Simulation summary

monoclinic HfO2 (P21/c), Ru on Hf's site, net spin 2 μB at charge 0 and 1 μB at charge -1
functional: r2SCAN meta-GGA
remark: the host also self-traps holes; from an extrapolated curve; such barriers missed their lab check, and real ones can be far lower
hole capture barrier Eb (classical, CCD, initial charge state q = -1): 0.72 eV